First-principles data

Calculations on orthorhombic Fe3Sr2LiO6 (Fmmm) with PBE+U yield a magnetic moment of 0.0 μB/atom.
With r2SCAN, we obtain for defect chalcopyrite Al2ZnSe4 (under uniaxial strain of -3% in the [001] direction, other dimensions fixed) an electron effective mass m* of 0.27 m_0.
Calculations on trigonal ZrSi3C2Ge2 (P3m1) (pressurized to 6 GPa) with rev-vdW-DF2 yield a lattice constant a of 3.053 angstrom, a unit-cell parameter c of 14.33 angstrom, a density of 4.948 g/cm^3, an average nearest-neighbor distance ⟨dNN⟩ of 2.119 angstrom and a first-shell ⟨d⟩ at the Zr site of 2.216 angstrom.
Calculations on a sheet of InS with SCAN yield a hole effective mass mh* harmonically averaged over directions of 0.533 m_0.
With PBEsol, we obtain for orthorhombic ordered W0.5Mo0.5O3 (Imma) a minimum optical phonon frequency ω_min at the Γ point (imaginary modes negative) of -272.9 cm^-1.
Calculations on In3GaP2As2 (P-4m2) with PBEsol yield an E_form of -0.2 eV atom⁻¹.
With r2SCAN, we obtain for WRuAl3 (I4mm) an average DOS within approximately ±0.2 eV of the Fermi level of 0.670 states/eV per atom.
With PBE, we obtain for cubic ZrCoLu2O6 (Fm-3m) (remark: doubtful) an average DOS within approximately ±0.2 eV of the Fermi level of 0.315 states/eV per atom, an electron spin polarization in an energy window around EF of 73.52 % and a highest spin moment of any atom of 0.641 Bohr magnetons.
Calculations on rhombohedral ordered In0.75Ga0.25Sb (R3m) with r²SCAN+D4 yield an average DOS within approximately ±0.2 eV of the Fermi level of 0.028 states/eV per atom.
Calculations on CrH2 (Fm-3m) with SevenNet-0 (machine-learned potential) (remark: not the ground state) yield an atomic volume of 6 Å³ per atom.
Calculations on cubic Pt3Al (Pm-3m) (same cell size and shape as FePt3) with r2SCAN yield a minimum optical phonon frequency ω_min at the Γ point (imaginary modes negative) of 99.04 cm^-1.
Calculations on monoclinic AgMo7 (C2/m) (-1% equibiaxial strain in (001)) with EAM (force field) yield an E_strain of 3.913 meV/atom and an average in-plane stress (σxx + σyy)/2 (tensile > 0) of -3.967 GPa.
With PET-OMat-S (machine-learned potential), we obtain for PtPdNi2Ge4 (Pm) (+1% biaxial strain in the (001) plane) an atomic volume of 15 Å³ per atom.
Calculations on tetragonal Ru2LaP2 (I4/mmm) (+2.4% equibiaxial strain in (110)) with LAK yield an average DOS within approximately ±0.2 eV of the Fermi level of 0.564 states/eV per atom, an E_strain of 16.50 meV/atom and an average in-plane stress (σxx + σyy)/2 (tensile > 0) of 5.837 GPa.
Calculations on MgO (Pm-3n) with PW91 yield a Hill shear modulus of 31.15 GPa, a VRH-averaged elastic modulus E of 83.22 GPa and a total energy with respect to the NaCl-type structure of 199.5 meV/atom. Measurements on MgO (Fm-3m) find a Young's modulus of 315 GPa (ceramic, 298 K, typical value). Measurements on MgO (cubic, Fm-3m) find a shear modulus of 130.3 GPa.
Calculations on tetragonal Ca2RbAsSe (I-4m2) with BLYP yield a calculated Eg of 0.4 eV.
Calculations on IrCu (P4/mmm) with PBEsol (remark: without LO-TO splitting) yield a highest optical phonon frequency at Γ of 254 cm^-1.
Calculations on hexagonal Sc2ZnGeO6 (P-6m2) with MACE-MPA-0 (machine-learned potential) yield a bulk elastic modulus of 134 GPa.
With PBEsol, we obtain for tetragonal Pt2NdSi2 (I4/mmm) a density of 11.44 g/cm^3, an average nearest-neighbor distance ⟨dNN⟩ of 2.559 angstrom, a lattice constant a of 4.105 angstrom, a unit-cell parameter c of 10.17 angstrom and an average distance from the Pt site to its 4 nearest neighbors of 2.461 angstrom.
With RPBE, we obtain for cubic GeNiSi (F-43m) an atomic volume of 15 Å³ per atom.
Calculations on rhombohedral Zn2Cd3S4Se (R3m) with Stillinger-Weber (force field) yield an atomic volume of 23 Å³ per atom.
With r2SCAN, we obtain for tetragonal Sn2HgPb2Te5 (P4mm) (+2% equibiaxial strain in (001)) (remark: doubtful: the k-mesh, or the interpolation on it, may be too coarse) a lattice constant a of 4.537 angstrom.
Calculations on orthorhombic In2Ag9Au (Cmmm) (uniaxial strain ∥ [100]: -0.8%) with PBEsol (remark: doubtful) yield an E_strain of 0.512 meV/atom.
With PBEsol, we obtain for rhombohedral PtTe (R-3m) an average DOS within approximately ±0.2 eV of the Fermi level of 0.459 states/eV per atom and a mean Fermi velocity ⟨vF⟩ of 8.239 10⁵ m/s.